Simulation summary

HfVSe4 (space group P-3m1) by r²SCAN → magnetic moment 0.18 μB per atom